orthorhombic GaAlAg₄Pd₄ (No. 65) by r²SCAN-L → electronic DOS in a window of about ±0.4 eV centered on the Fermi energy 0.283 states/eV per atom, mixing energy relative to Pd₂Ag₂Al and Pd₂Ag₂Ga in the I4/mmm structure 1.098 meV/atom
tetragonal Ag₄PtPdY₆ (No. 139) by DFT-r2SCAN → electronic DOS in a window of about ±0.4 eV centered on the Fermi energy 0.661 states/eV per atom, highest Γ-point phonon frequency of the simulation cell 169.2 cm^-1, mixing energy relative to Y₃PdAg₂ and Y₃PtAg₂ in the P4/mmm structure -2.677 meV/atom